Computed values

| Formula | Case | Method | Remark | log10(k_d/s⁻¹) for desorption at 200 °C | log10(k_d/s⁻¹) for desorption at 300 °C | log10(k_d/s⁻¹) for desorption at 400 °C |
|---|---|---|---|---|---|---|
| HCHO_ads on molybdenum (111) | - | detailed balance with unit sticking on r²SCAN+rVV10//rev-vdW-DF2 | the same calculation in rev-vdW-DF2 missed its lab check on binding energies | -8.5 | -4.1 | -1.0 |
| cyclo-C(CH2CH3)CH2CH2CH2CH2CH adsorbed on Ru(10-11) | - | detailed balance with unit sticking on rev-vdW-DF2 | this method missed its lab check on binding energies | 0.3 | 3.4 | 5.5 |
| SiCl3N(CH3)2 adsorbate on the Si termination of hexagonal MoSi2(10-11) | - | detailed balance with unit sticking on rev-vdW-DF2 | this method missed its lab check on binding energies | 11.0 | 12.1 | 12.8 |
| IrO2_ads on iridium (211) | - | detailed balance with unit sticking on RPBE//rev-vdW-DF2 | the same calculation in rev-vdW-DF2 missed its lab check on binding energies | -23.3 | -16.0 | -11.0 |
| chd adsorbed on Rh(111) | chd: 1,3-cyclohexadiene | detailed balance with unit sticking on optB88-vdW//rev-vdW-DF2 | the same calculation in rev-vdW-DF2 missed its lab check on binding energies | -6.1 | -1.9 | 1.1 |
| SiCl2 on the Si-terminated (10-12) surface of NbSi2 | - | detailed balance with unit sticking on RPBE//rev-vdW-DF2 | the same calculation in rev-vdW-DF2 missed its lab check on binding energies | 2.5 | 4.9 | 6.5 |
| Al(N(CH3)2)2(acac) adsorbed on Al-terminated θ-CuAl2(001) | acac: acetylacetonate | detailed balance with unit sticking on optB88-vdW//rev-vdW-DF2 | the same calculation in rev-vdW-DF2 missed its lab check on binding energies | -9.5 | -4.2 | -0.5 |